bare Ru(0001), reaction Ru(tmm)(CO)3 → C7H5O3Ru* + H* (by C-H scission; Ru(tmm)(CO)3 = tricarbonyl(trimethylenemethane)ruthenium) at a full inhibitor layer of acetylacetone (enol) (bound by Hacac → C5H7O2* + ½ H2; 2.5 per nm²), less one molecule per cell,, 1.57 nm² cell, gas at 10 Pa by transition-state theory on optB88-vdW//r2SCAN+rVV10 (remark: not checked against measurements; from a constrained structure, not a true saddle; the rate leaves out the wait in a deeper state, so may be far too fast; the top may be a constrained point on the way into the layer; with estimated vibrations) -> Arrhenius activation energy of the reaction from the adsorbed state (250 °C) 0.28 eV, log10 of the rate constant of the reaction from the adsorbed state in s⁻¹ (250 °C) 10.1, log10 of the reverse rate constant in s⁻¹ (250 °C) -4.7, log10 of the reaction probability per collision (250 °C) -0.5
gas-phase reaction Si(CH3)3(OC(CH3)(CHC(CH3)(O))) → Si(CH3)3(OH) + CH3C(O)CHCCH2 by ωB97M-V//PBE0-D3(BJ) (remark: this method missed its lab check on main-group barriers) -> activation enthalpy at 298 K (one step) 306.6 kJ/mol
low quartz (O2Si), As–Al defect pair (As(Si)–Al(Si)), charge +1, spin 1/2, about C1 symmetry, nucleus: Si with 4 O at 1.59 to 1.68 Å, 1.68 Å from the atom with the most spin by DD-PBE0 on HSE06 geometries (remark: HSE06, which gave the structure, may spread the hole too far) -> net spin on the atom (in its Voronoi cell) -0.010 electrons
CoSi2 [Fm-3m] by PBEsol on rescaled r2SCAN geometries (remark: not checked against measurements) -> bulk ballistic conductance per area at 300 K (along [001]) 0.806 ×10¹⁵ S/m²
gas-phase reaction TaCl4(OH) → TaCl4 + OH by CCSD(T)//PBE0-D3(BJ) (remark: not checked against measurements) -> bond dissociation enthalpy at 298 K 423.2 kJ/mol
hydroxylated m-HfO2(001) (7.6 bridging OH nm⁻²), etch step *Hf + *OH + HI(g) → *Hf-I + H2O(g) (HI turning OH into H2O), cell area 1.06 nm² by r2SCAN+rVV10 -> Hf-I distance at the transition state (a bond that the reaction forms) 3.48 Å, O-H distance at the transition state (a bond that the reaction forms) 1.59 Å, I-H distance at the transition state (a bond that the reaction breaks) 1.72 Å, O-Hf distance at the transition state (a bond that the reaction breaks, shorter of two) 2.20 Å, O-Hf distance at the transition state (a bond that the reaction breaks, longer of two) 2.32 Å, lower bound on the transition state's imaginary frequency 163 cm-1
amorphous InGaZnO_x (In/Ga/Zn molar ratio 2/1/1), O atom (bonded to 1 In, 1 Ga and 1 Zn; 3.98 Å from the defect) at an O vacancy (charge +2; the missing O was bonded to 2 In and 2 Zn; nearest metals Zn at 1.8 Å, Zn at 2.1 Å, In at 2.3 Å, In at 2.7 Å and Ga at 3.3 Å) by LAK on r2SCAN geometries (remark: such values missed their lab check; a learned potential made the glass; includes a lasting rearrangement of the glass) -> quadrupole coupling C_Q of ¹⁷O 3.87 MHz
V-doped 2H-MoS2 (P63/mmc) with 4.17% of Mo sites substituted (7.7×10²⁰ cm⁻³), layered bulk, neutral dopants in a periodic supercell, undoped r2SCAN+rVV10 lattice parameters, without SOC by LAK on r2SCAN+rVV10 geometries (remark: the same calculation in HSE06 missed its lab check) -> optical effective mass (undoped host with as many holes in rigid bands) 0.853 m_e, unscreened plasma energy (undoped host with as many holes in rigid bands) 1.11 eV